DFT results

ordered Mg0.2Hg0.6Zn0.2Te (space group R3m) was studied in PBEsol, where its elastic tensor component C44 equals 12.55 GPa, its Voigt-Reuss-Hill Poisson ratio ν_VRH equals 0.345, its longitudinal sound velocity vl (polycrystalline) equals 3.016 km/s, its shear sound speed (polycrystalline) equals 1.467 km/s and its Debye temperature from elastic constants equals 153.1 K.

the Mn-V-Co-In compound MnVCo6In4 (space group C2/m) was studied in GAM (remark: doubtful), where its atomic volume equals 14.7 Å³/atom.

Within HISS, zinc aluminum oxide (ZnAl2O4) (space group Cmcm) is found to have a calculated band-gap energy of 6.91 eV.

ordered Ca2PCl0.5Br0.5 (space group P2/m) was studied in r2SCAN, where its ⟨dNN⟩ (Ca site, 6-fold coordination) equals 2.984 Å.